monoclinic I3Rh (001) surface in C2/m by r2SCAN+D4 -> ionization energy 5.78 eV
Y2SiTe in R-3m, (10-14) surface by r2SCAN+rVV10 -> work function 4.00 eV